First-principles data

Compound & Space group & System & Theory & Remark & Isotropic part of the ²⁹Si hyperfine tensor [MHz] & ²⁹Si anisotropic HFCC A_aniso (A∥ = A_iso + 2A_aniso) [MHz] \\
\hline
diamond cubic Si & Fd-3m, No. 227 & S-vacancy complex (v_Si–S_Si), charge +1, spin 1/2, about Cs symmetry, nucleus: Si with 4 Si at 2.34 to 2.38 Å, 5.91 Å from the atom with the most spin, mean of 2 alike & HSE & the isotropic part lacks core polarization & -19.3 & -3.38 \\